DFT results

tetragonal Cu<sub>2</sub>BeSiS<sub>4</sub> in I-42m
functional: DFT (r2SCAN)
G: 45.5 GPa
modulus of elasticity in tension: 117 GPa
lateral contraction ratio ν: 0.29
density ρ: 3.66 g/cm3
bulk modulus B: 94.0 GPa
universal anisotropy index (5G_V/G<sub>R</sub> + K<sub>V</sub>/K<sub>R</sub> − 6): 0.60

tetragonal Ti<sub>5</sub>GeSi<sub>2</sub> in I4/mcm
functional: DFT (r2SCAN)
G: 90.4 GPa
modulus of elasticity in tension: 223 GPa
lateral contraction ratio ν: 0.23
density ρ: 4.91 g/cm3
bulk modulus B: 136 GPa
universal anisotropy index (5G_V/G<sub>R</sub> + K<sub>V</sub>/K<sub>R</sub> − 6): 0.30

tetragonal Ba<sub>8</sub>Sb<sub>4</sub>H<sub>2</sub>O in I4/mmm
functional: r2SCAN+rVV10
G: 22.6 GPa
modulus of elasticity in tension: 56.1 GPa
lateral contraction ratio ν: 0.24
density ρ: 5.25 g/cm3
bulk modulus B: 36.6 GPa
universal anisotropy index (5G_V/G<sub>R</sub> + K<sub>V</sub>/K<sub>R</sub> − 6): 0.21

monoclinic Y<sub>4</sub>In<sub>2</sub>O in P2<sub>1</sub>/m
functional: DFT (r2SCAN)
G: 29.5 GPa
modulus of elasticity in tension: 75.7 GPa
lateral contraction ratio ν: 0.28
density ρ: 5.39 g/cm3
bulk modulus B: 57.2 GPa
universal anisotropy index (5G_V/G<sub>R</sub> + K<sub>V</sub>/K<sub>R</sub> − 6): 1.7

orthorhombic Sr<sub>5</sub>In<sub>2</sub>P<sub>6</sub> in Pbam
functional: r2SCAN+rVV10
G: 36.5 GPa
modulus of elasticity in tension: 89.1 GPa
lateral contraction ratio ν: 0.22
density ρ: 4.15 g/cm3
bulk modulus B: 53.2 GPa
universal anisotropy index (5G_V/G<sub>R</sub> + K<sub>V</sub>/K<sub>R</sub> − 6): 0.07

hexagonal Ni<sub>2</sub>AsTe in P-6m2
functional: DFT (r2SCAN)
G: 39.4 GPa
modulus of elasticity in tension: 107 GPa
lateral contraction ratio ν: 0.36
density ρ: 8.20 g/cm3
bulk modulus B: 123 GPa
universal anisotropy index (5G_V/G<sub>R</sub> + K<sub>V</sub>/K<sub>R</sub> − 6): 0.23

Cu2NiO2 in C2/c
functional: r2SCAN+U
G: 23.2 GPa
modulus of elasticity in tension: 63.7 GPa
lateral contraction ratio ν: 0.37
density ρ: 5.77 g/cm3
bulk modulus B: 58.7 GPa
universal anisotropy index (5G_V/G<sub>R</sub> + K<sub>V</sub>/K<sub>R</sub> − 6): 3.9

C10H6Br6HgN2 in C2/m
functional: r2SCAN+rVV10
G: 5.5 GPa
modulus of elasticity in tension: 14.5 GPa
lateral contraction ratio ν: 0.33
density ρ: 3.47 g/cm3
bulk modulus B: 14.0 GPa
universal anisotropy index (5G_V/G<sub>R</sub> + K<sub>V</sub>/K<sub>R</sub> − 6): 2.6

trigonal CdZnS<sub>2</sub> in P3m1
functional: DFT (r2SCAN)
G: 23.3 GPa
modulus of elasticity in tension: 62.5 GPa
lateral contraction ratio ν: 0.34
density ρ: 4.49 g/cm3
bulk modulus B: 66.1 GPa
universal anisotropy index (5G_V/G<sub>R</sub> + K<sub>V</sub>/K<sub>R</sub> − 6): 0.30

CaMg2Ge2 in I4/mmm
functional: DFT (r2SCAN)
G: 29.7 GPa
modulus of elasticity in tension: 75.1 GPa
lateral contraction ratio ν: 0.27
density ρ: 3.51 g/cm3
bulk modulus B: 53.2 GPa
universal anisotropy index (5G_V/G<sub>R</sub> + K<sub>V</sub>/K<sub>R</sub> − 6): 0.54

triclinic C<sub>12</sub>H<sub>13</sub>CdCl<sub>2</sub>N<sub>5</sub> in P-1
functional: r2SCAN+rVV10
G: 7.0 GPa
modulus of elasticity in tension: 18.3 GPa
lateral contraction ratio ν: 0.31
density ρ: 1.97 g/cm3
bulk modulus B: 14.4 GPa
universal anisotropy index (5G_V/G<sub>R</sub> + K<sub>V</sub>/K<sub>R</sub> − 6): 1.6

HfGe2 in Fddd
functional: DFT (r2SCAN)
G: 88.3 GPa
modulus of elasticity in tension: 214 GPa
lateral contraction ratio ν: 0.21
density ρ: 10.2 g/cm3
bulk modulus B: 121 GPa
universal anisotropy index (5G_V/G<sub>R</sub> + K<sub>V</sub>/K<sub>R</sub> − 6): 0.30